Calculated properties

Crystal  Space group  Case  Method  Remark  Result  experiment
stillwellite-type NdSiBO5  P31  -  HSE06  4f levels left out  calculated energy gap 7.21 eV  -
Ag2GeSeS2  Cmc21  -  HSE06  -  calculated energy gap 1.45 eV  -
zabuyelite (Li2CO3)  C2/c  -  optB86b-vdW  -  ρ 2.10 g cm⁻³; decomposition energy (negative if stable) -226 meV per atom  density = 2.111 g/cm³ (298 K)
theta-iron carbide  -  -  r²SCAN  -  magnetization M 1.75 μB/atom  saturation moment per atom = 1.2 μB (cementite, 291 K, average per Fe atom at 18 C)
pyrochlore La2Hf2O7  Fd-3m  -  r²SCAN  without LO-TO splitting  maximum zone-center phonon frequency (no LO-TO splitting) 758 cm^-1  highest zone-centre phonon = 755 cm⁻¹ (pyrochlore, powder, highest Raman-active mode, F2g, Raman spectroscopy)
cubic La4Te3  I-43d  -  r2SCAN+rVV10  -  modulus of rigidity 34 GPa; elastic modulus (E) 87 GPa  -
Ba4PbBi3O12  C2/m  -  G₀W₀@r2SCAN  -  G0W0 band narrowing at the Fermi level (r2SCAN starting point) -10 %; G0W0 occupied bandwidth (r2SCAN starting point) 13.96 eV; G0W0 quasiparticle weight at the Fermi level (r2SCAN starting point) 0.659  -
orthorhombic indium phosphate  Pnma  -  HSE06, of the electrons alone, at long wavelengths  -  refractive index anisotropy (Δn) 0.016; refractive index 1.703  InPO4 (orthorhombic, Cmcm): refractive index = 1.618 (middle principal value)
BaYCuTe3  Cmcm  -  AMSET without the carriers' screening of phonons (r2SCAN's bands fitted to HSE06's, with spin-orbit coupling)  -  AMSET electron drift mobility at T = 900 K 12 cm2/V·s; (S²σ)_max (n-type, T = 900 K, AMSET) 5.7 μW/(cm K²); thermoelectric power from AMSET for 10¹⁹ electrons/cm³ at 900 K -360 μV K⁻¹; maximum n-type thermoelectric figure of merit at 900 K for an assumed κL 0.38; electron drift mobility along the second-best axis at T = 900 K from AMSET 8 cm2/V·s; intrinsic electron–polar-phonon scattering rate at 900 K 298.8 per ps  -
triclinic Mg3Fe4V6O24  P-1  -  r2SCANh  -  calculated minimum vertical gap between the valence and conduction bands 3.27 eV; ρ 3.59 g cm⁻³; decomposition energy (negative if stable) 3 meV per atom  -
CdSnGeAsP  P1  (100) surface  r²SCAN  perhaps lowered by a distortion  E_surf 0.65 J m-2  -
hexagonal lanthanum heptatantalate  P-6c2  -  Boltzmann equation in r2SCAN  -  coherence fraction κC/(κP + κC) at 300 K from r2SCAN BTE calculations 35.79 %; average phonon broadening relative to mode frequency at 300 K from the BTE with the r2SCAN functional 6.76 %  -
Sc2GeTe4  C2/m  temperature: 300, grain: 50, mass of: Ge, mass: 118.7  Boltzmann equation in r2SCAN, with Ge's mass set to 118.7  -  off-diagonal share of the phonon thermal conductivity at 300 K from r2SCAN Boltzmann transport with one atomic species assigned a different mass 21.69 %; r2SCAN BTE 4ph share of heat-carrying phonon scattering at T = 300 K with mass substitution on one element 23.0 %; κ-weighted median phonon MFP at 300 K with mass substitution on one element (Boltzmann transport, r2SCAN meta-GGA) 7.4 nm; κph,a (300 K, r2SCAN BTE, modified mass for one atomic species) 0.54 W/(m·K); b-direction κph at 300 K from the Peierls–Boltzmann equation at the r²SCAN level, with one element assigned a different atomic mass 1.10 W/(m·K); κL along c at 300 K (r2SCAN BTE, mass of one atomic species changed) 0.78 W/(m·K)  -
rhombohedral Gd6WO12  R-3  -  r2SCAN with the gap of HSE06, with independent particles  -  248 nm k value of the film 0.26; film RI at 248 nm 2.68  -
CsSH  I4/m  -  r²SCAN  -  calculated minimum vertical gap between the valence and conduction bands 3.90 eV  -
hexagonal BaTiSi3O9  P-6c2  gap: HSE06  the Bethe-Salpeter equation (on r2SCAN's bands, from HSE06's gap)  -  excitation energy of the lowest bright exciton (using the HSE06 band gap) 3.43 eV  -
triclinic YZr4O9  P1  -  HSE06  -  birefringence Δn (λ = 193 nm, HSE06 bands) 0.100; 193 nm refractive index calculated with the HSE06 hybrid functional 2.63  -
monoclinic magnesium tetraphosphide  P21/c  -  r²SCAN  -  ρ 2.49 g cm⁻³; decomposition energy (negative if stable) -111 meV per atom; cohesive energy (E_coh) 3.45 eV atom⁻¹  density = 2.56 g/cm³ (CdP4 type, powder, directly measured density)
Ca3Pd4Ge4  Immm  spin-orbit: if heavy  linear response in r2SCAN  -  electron-phonon coupling parameter λel-ph 0.37  -
ullmannite-type IrSbSe  -  -  HSE06  -  lattice contribution to the a-axis thermal conductivity at 300 K (HSE06 + BTE) 21.21 W/(m·K); BTE-calculated LTC along the b axis at 300 K using HSE06 21.21 W/(m·K); lattice thermal cond. κ_latt ∥ c (T = 300 K, HSE06, Boltzmann eq.) 21.21 W/(m·K); MFP below which phonons contribute 50% of κ_lat at 300 K (HSE06, BTE) 169.4 nm; average isotopically pure lattice thermal conductivity at 300 K (BTE, HSE06) 21.69 W/(m·K); HSE06-BTE ratio of four-phonon to total scattering for heat-conducting modes at T = 300 K 1.7 %  -
hexagonal W7MoSe16  P-6m2  -  r2SCAN+rVV10  -  mean free path above which phonons carry half of the heat at 300 K (Boltzmann transport, r²SCAN) 180.9 nm; lattice contribution to the thermal conductivity at 300 K (directional average, single isotope per element, r2SCAN + BTE) 34.14 W/(m·K); relative weight of four-phonon processes in the scattering of heat-conducting phonons at 300 K (r2SCAN Boltzmann transport) 2.0 %  -
In6WO12  R-3  -  Boltzmann equation in r2SCAN  -  coherence fraction κC/(κP + κC) at 300 K from r2SCAN BTE calculations 20.00 %; ratio of largest to smallest principal lattice thermal conductivity at 300 K from the phonon Boltzmann equation at the r²SCAN level 1.30; lattice thermal conductivity along the least conductive direction at 300 K (BTE, r2SCAN) 3.10 W/(m·K); average phonon broadening relative to mode frequency at 300 K from the BTE with the r2SCAN functional 4.00 %; mean phonon thermal conductivity at 300 K calculated with the r2SCAN functional 3.41 W/(m·K)  -
orthorhombic strontium thiogallate  Cccm  -  HSE06  -  calculated minimum vertical gap between the valence and conduction bands 3.94 eV  -
Cu3SiTe4  I-42m  (112) surface  r2SCAN+rVV10  -  E_surf 0.62 J m-2  -
orthorhombic BaGd2S4  Pnma  -  r²SCAN  -  enthalpy of formation -2.44 eV atom⁻¹  -
cubic GeSi7  P-43m  temperature: 300  GGA-PBEsol  -  κL in the highest-conductivity direction (BTE, PBEsol, 300 K) 54.00 W/(m·K); directionally averaged isotopically pure lattice thermal conductivity κ_lat at 300 K from the Boltzmann transport equation with the PBEsol functional 59.02 W/(m·K); relative contribution of four-phonon processes to the scattering of heat-carrying modes at 300 K, from the Boltzmann transport equation with the PBEsol functional 6.4 %; PBEsol BTE phonon MFP at 50% thermal conductivity accumulation at 300 K 324.0 nm; κ_lat (a axis, 300 K, PBEsol BTE) 54.00 W/(m·K); κL along b at 300 K (BTE, PBEsol) 54.00 W/(m·K)  -
orthorhombic MgCd3S4  Pmn21  (230) facet  r²SCAN  -  E_surf 0.49 J m-2  -
rhombohedral YAgAl2  R-3m  -  r²SCAN  -  modulus of rigidity 53 GPa; elastic modulus (E) 134 GPa  -
monoclinic Ta2Te3  C2/m  -  r2SCAN+D4  -  enthalpy of formation -0.42 eV atom⁻¹  -
tetragonal CrTiNbO6  P42nm  -  r2SCAN+U  -  enthalpy of formation -2.93 eV atom⁻¹  -
monoclinic Sc5SnTe5  C2/m  -  r2SCAN+rVV10  -  cell volume per atom 27.1 Å³ per atom  -
cubic V3Te  Pm-3n  -  r²SCAN  -  enthalpy of formation -0.19 eV atom⁻¹  -